Computed values

| Formula | Space group | System | Theory | Remark | Paramagnetic DMFT electronic thermal conductivity at 600 K [W/m-K] |
|---|---|---|---|---|---|
| Dy₄VMn₃B₁₆ (dysprosium vanadium manganese boride) | Pm, no. 6 | double counting: fixed, bands: r2scan, kelvin: 600 | r2SCAN+DMFT at 600 K with a fixed double counting | with mostly assumed scattering | 4.6 |
| cubic perovskite RuBaO₃ | - | double counting: following, bands: r2scan, kelvin: 600 | r2SCAN+DMFT at 600 K with no U on the anions | with mostly assumed scattering | 22.6 |
| Mn₂NiAl₂B₂ (manganese nickel aluminum boride) | Cmmm, no. 65 | u: 7.5, j: 0.82, double counting: fixed, bands: r2scan, kelvin: 600 | r2SCAN+DMFT at 600 K with U = 7.5 eV, J = 0.82 eV and a fixed double counting | with mostly assumed scattering | 16.7 |
| intermetallic CoZn₃ | P6₃/mmc, no. 194 | double counting: fixed, bands: r2scan, kelvin: 600 | r2SCAN+DMFT at 600 K with a fixed double counting | with mostly assumed scattering | 52.1 |